{"compound": "wurtzite GaN", "system": "complex formed by an iron-for-gallium substitution and a lithium-for-gallium substitution (Fe(Ga)–Li(Ga)), charge -2, spin 5/2, about Cs symmetry, nucleus: Ga with 4 N at 1.88 to 1.98 Å, 3.15 Å from the atom with the most spin, mean of 2 alike", "method": "HSE", "quadrupole coupling eQVzz/h of ⁶⁹Ga [MHz]": -24.0, "field-gradient asymmetry η": 0.11, "net spin on the atom (in its Voronoi cell) [electrons]": 0.007, "net s spin on the atom (in its PAW sphere) [electrons]": 0.002, "net p spin on the atom (in its PAW sphere) [electrons]": 0.003, "net d spin on the atom (in its PAW sphere) [electrons]": 0.003}
{"compound": "OH-terminated bixbyite Y2O3(111) with a bridging OH density of 3.1 nm⁻²", "system": "Si atom (in SiH3; bonded to 3 H, and to O of the surface) of the adsorbed product of the step O-H* + SiH3(NiPr2) → O-SiH3* + HNiPr2, coverage 0.52 per nm²", "method": "PBEsol ΔSCF on r2SCAN+rVV10 geometries", "remark": "its lab check passed, but had no case like this; the product may have lower forms", "core-level Si 2p3/2 binding energy (from the vacuum level of the adsorbate-free surface, calibrated to one measured line) [eV]": 105.49}
{"compound": "tetragonal SrTiO3", "space_group": "I4/mcm", "system": "tungsten-for-titanium substitution (W(Ti)), net spin 0 μB at charge +2 and 1 μB at charge +1", "method": "HSE", "remark": "depends on the cell's size; may include a distortion of the host itself; such values missed their lab check", "relaxation energy (charge +2, from the geometry of charge +1) [eV]": 0.84, "Huang Rhys factor (charge +2, from the geometry of charge +1)": 15, "effective phonon energy (charge +2, along the +2/+1 configuration coordinate) [meV]": 44, "effective phonon energy (charge +1, along the +2/+1 configuration coordinate) [meV]": 38, "emission width at 0 K (hole capture at charge +1) [eV]": 0.55}
{"compound": "amorphous indium zinc oxide with an atomic In:Zn ratio of 1:3", "system": "O atom (bonded to 1 In and 3 Zn; 1.96 Å from the defect) at interstitial H (charge +1; as a hydroxyl; nearest metals Zn at 2.3 Å, Zn at 2.5 Å, Zn at 2.5 Å, Zn at 2.5 Å and In at 2.6 Å)", "method": "LAK on r2SCAN geometries", "remark": "such values missed their lab check; a learned potential made the glass", "quadrupole coupling C_Q of ¹⁷O [MHz]": 0.99}